Simulation summary

Q: What does ωB97M-V/SMD//B3LYP-D4 give for the aqueous-phase oxidation of In(OH)2(H2O)-AsH2 (a model cluster for InAs) with H2O2 at the In-As bond (with 3 extra water molecules treated explicitly, 1 mol L⁻¹ etchant, oxidation via a multistep mechanism) (remark: this method missed its lab check; includes the metal's uptake of water; the metal may hold too few waters)?
A: The Gibbs energy of the intermediate relative to the separated reactants (with the bond whole and no new group other than water on the metal after the oxidant has split, 25 °C) is -264.8 kJ/mol and the Gibbs free energy of TS2 (In–As bond cleavage) relative to the separated reactants at 25 °C is -263.3 kJ/mol.

Task: estimate the PBE0-D3(BJ)/SMD//B3LYP-D4 result for the aqueous oxidation of the Si-Sb bond of SiH2(OH)-SbH2 (a cluster model of antimony-doped silicon) by peracetic acid (3 further explicit waters, etchant at 1 mol/L, multistep oxidation) (remark: this method missed its lab check).
Answer: ΔG(INT) vs. separated reactants (adduct, 25 °C) 74.2 kJ/mol and G(TS2) − G(separated reactants), Sb–O forms, Si–Sb breaks, O–O breaks, 2 H transfers, 25 °C 73.8 kJ/mol

Q: What does PBE0-D3(BJ)/SMD//B3LYP-D4 give for the Si(OH)2-O Si-O bond of the ring Si(OH)2O(SiH2O) (a strained SiO2 cluster model) cleaved by HF with HCl in water (with 3 extra water molecules treated explicitly, 1 mol L⁻¹ preassembled etchant, via an associative pathway) (remark: this method missed its lab check; a structure keeps a stray imaginary mode)?
A: The ΔG(INT) vs. separated reactants (adduct, 25 °C) is -19.2 kJ/mol.

Task: estimate the LC-ωPBE-D3(BJ)/SMD//B3LYP-D4 result for Al–O bond cleavage in Al(OH)2(H2O)-OAl(OH)2(H2O) (a cluster model of Al2O3) by Cl⁻ in aqueous solution (pathway with the entering group first bound to the metal, at 1 M etchant with 3 more explicit waters) (remark: this method missed its lab check; includes the metal's uptake of water; the metal may hold too few waters; forms with a further bridge, which can be much lower, were left out).
Answer: Gibbs free energy of the intermediate (bond intact, new non-water ligand on the metal) relative to the separated reactants at 25 °C 1.8 kJ/mol and ΔG(separated reactants → product complex) at 25 °C 11.6 kJ/mol

Task: estimate the LC-ωPBE-D3(BJ)/SMD//B3LYP-D4 result for the Ga-Sb hydrolysis step in acidic wet etching of GaSb (modeled by the GaCl2(H2O)-SbH2 cluster) with aqueous H3O⁺ (extra explicit H2O: 3, etchant: 1 mol/L, reaction type: hydrolysis) (remark: this method missed its lab check; includes the metal's uptake of water; the metal may hold too few waters).
Answer: Gibbs free energy of the intermediate (bond intact, no new ligand other than water on the metal) relative to the separated reactants at 25 °C 41.6 kJ/mol

Q: What does ωB97M-V/C-PCM//B3LYP-D4 give for the aqueous cleavage of the In-O bond of In(OH)2(H2O)-OSn(OH)3 (a cluster model of an oxide of In, Ga, Zn or Sn, such as IGZO or ITO) by F⁻ (3 further explicit waters, etchant at 1 mol/L, a path on which the metal first binds the new group) (remark: this method missed its lab check; includes the metal's uptake of water; the metal may hold too few waters; forms with a further bridge, which can be much lower, were left out)?
A: The Gibbs free energy of the intermediate (bond intact, new non-water ligand on the metal) relative to the separated reactants at 25 °C is -130.9 kJ/mol.